First-principles data

## Mg4MnO5 (R-3m)
MS2 results
remark: doubtful
directionally averaged hole effective mass (harmonic mean): 4.375 m0

## monoclinic Al$_4$GaYN$_6$ (Cm, no. 8), under biaxial strain of +4.5% in the (100) plane, other dimensions fixed
PBEsol results
directionally averaged hole effective mass (harmonic mean): 1.579 m0
E$_{strained}$ − E$_{unstrained}$: 53.86 meV/atom
avg. in-plane stress (+ = tension): 15.11 GPa

## trigonal ordered HfS$_{1.4}$Se$_{0.6}$ (P3m1, no. 156)
r²SCAN+D3(BJ) results
directionally averaged hole effective mass (harmonic mean): 0.276 m0

## monoclinic ordered GeS$_{0.375}$Se$_{0.375}$Te$_{0.25}$ (Pm, no. 6)
revTPSS results
directionally averaged hole effective mass (harmonic mean): 0.316 m0

## SrHgPI (Pmm2)
PW91 results
remark: doubtful
directionally averaged hole effective mass (harmonic mean): 0.927 m0

## NaLiSO4 (P63)
r2SCAN results
directionally averaged hole effective mass (harmonic mean): 3.178 m0

## Ga5AlAs6 (P-4m2), at 6 GPa
MS2 results
directionally averaged hole effective mass (harmonic mean): 0.180 m0

## rhombohedral Li$_4$NCl (R$\bar{3}$m, no. 166), under biaxial strain of -3% in the (0001) plane
LDA results
remark: doubtful
directionally averaged hole effective mass (harmonic mean): 0.991 m0

## trigonal Pb$_6$S$_3$SeTe$_2$ (P3m1, no. 156)
PBEsol results
directionally averaged hole effective mass (harmonic mean): 0.305 m0

## orthorhombic WSnO$_5$ (Pmc2$_1$, no. 26)
r2SCAN results
directionally averaged hole effective mass (harmonic mean): 4.742 m0

## NiO (R-3m), +2.4% uniaxial strain along [0001], other dimensions held
PBEsol results
remark: doubtful
directionally averaged hole effective mass (harmonic mean): 0.960 m0
lab value: unstrained NiO (rocksalt, Fm-3m): hole mass = 6 m_e

## Li4AsCl (R-3m)
WC results
remark: doubtful
directionally averaged hole effective mass (harmonic mean): 0.330 m0